Simulation summary

| compound | case | functional | remark | result |
|---|---|---|---|---|
| low quartz (SiO2) | substitutional Cd on the Si site (Cd_{Si}), net spin 0 μB at charge 0 and 1 μB at charge -1 | HISS | it has rearranged away from the named sites; a lower electronic state was found; one vibration describes it poorly; such values missed their lab check | Huang Rhys factor (charge 0, from the geometry of charge -1) 72; effective phonon energy (charge 0, along the 0/-1 configuration coordinate) 50 meV; Huang Rhys factor (charge -1, from the geometry of charge 0) 210; effective phonon energy (charge -1, along the 0/-1 configuration coordinate) 24 meV |
| baddeleyite-type HfO2 | substitutional Be on the Hf site (Be_{Hf}), net spin 0 μB at charge 0 and 1 μB at charge -1, in a metastable form at charge 0 | DFT (r2SCAN) | it has rearranged away from the named sites; the same atoms are lower as another defect; one charge is never the lowest (negative U); one vibration describes it poorly; from an extrapolated curve; such values missed their lab check | Huang Rhys factor (charge 0, from the geometry of charge -1) 17; Huang Rhys factor (charge -1, from the geometry of charge 0) 140 |